DFT results

magnesium at the Σ5 (310)[001] symmetric tilt grain boundary in bcc molybdenum, X_Mo substitutional at the GB, distance to GB plane 2.1 Å, one X atom per 0.78 nm² | DFT-r2SCAN (remark: this method missed its lab check) | ΔE_seg (bulk Mo substitutional reference, negative = exothermic segregation): -0.03 eV
niobium at the coincidence-lattice interface between the (110) face of Mo and the (001) face of TiN, area per solute 0.84 nm², supercell with 12:10 surface cells, rotation angle 26.2°, in-plane strains in TiN of -1.9% and -4.1% | DFT-PBEsol (remark: not checked against measurements; an idealized interface, with no sites tried inside the TiN) | lowest segregation energy, referenced to a substitutional site in bulk Mo (negative values favour segregation): -0.24 eV